Ga2TeS4 in I4/m, self-trapped hole by r2SCAN+rVV10 (remark: no self-trapped carrier was found) → trapping energy 0.00 eV
LiSi$_{2}$N$_{3}$ in Cmc2$_{1}$, No. 36, self-trapped electron by r²SCAN → trapping energy 0.60 eV, level below conduction band 2.77 eV, distortion energy 2.17 eV, hopping barrier 0.60 eV
MgCuAs (magnesium copper arsenide) in P4/nmm, No. 129, self-trapped hole by r²SCAN (remark: no self-trapped carrier was found) → trapping energy 0.00 eV
Sc$_{3}$GaTe$_{6}$ (scandium gallium telluride) in Cmc2$_{1}$, No. 36, self-trapped hole by r2SCAN+rVV10 (remark: no self-trapped carrier was found) → trapping energy 0.00 eV
Ge$_{2}$SiAs$_{3}$ in C2/m, No. 12, self-trapped electron by r2SCAN+rVV10 (remark: no self-trapped carrier was found) → trapping energy 0.00 eV
lithium calcium germanate in I-42m, No. 121, self-trapped electron by r²SCAN → trapping energy 0.06 eV, level below conduction band 2.30 eV, distortion energy 2.24 eV
CdSiP2 in I-42d, self-trapped hole by r²SCAN (remark: no self-trapped carrier was found) → trapping energy 0.00 eV
Ti$_{2}$SnO$_{6}$ (titanium tin oxide) in P-31m, No. 162, self-trapped electron by r²SCAN (remark: no self-trapped carrier was found) → trapping energy 0.00 eV
barium hexafluoroantimonate in P-1, No. 2, self-trapped hole by r2SCAN+rVV10 → trapping energy 1.55 eV, level above valence band 4.25 eV, distortion energy 2.70 eV
cotunnite-type calcium difluoride, self-trapped electron by r²SCAN → trapping energy 0.62 eV, level below conduction band 2.45 eV, distortion energy 1.83 eV, hopping barrier 0.10 eV
NaTa$_{3}$O$_{8}$ (sodium tantalum oxide) in Ibam, No. 72, self-trapped hole by r²SCAN → trapping energy 0.47 eV, level above valence band 1.79 eV, distortion energy 1.32 eV, hopping barrier 0.25 eV
Ca$_{4}$P$_{6}$O$_{19}$ in P-1, No. 2, self-trapped hole by r²SCAN → trapping energy 1.32 eV, level above valence band 2.83 eV, distortion energy 1.51 eV
Li2O in Fm-3m, self-trapped hole by r²SCAN → trapping energy 0.48 eV, level above valence band 1.34 eV, distortion energy 0.86 eV
CaY$_{2}$S$_{4}$ (calcium yttrium sulfide) in Pnma, No. 62, self-trapped hole by r²SCAN (remark: no self-trapped carrier was found) → trapping energy 0.00 eV
TiSnO$_{4}$ (titanium tin oxide) in Cm, No. 8, self-trapped hole by r²SCAN → trapping energy 0.37 eV, level above valence band 1.53 eV, distortion energy 1.16 eV
sodium orthoplumbate in P-1, No. 2, self-trapped hole by r²SCAN → trapping energy 0.72 eV, level above valence band 1.77 eV, distortion energy 1.05 eV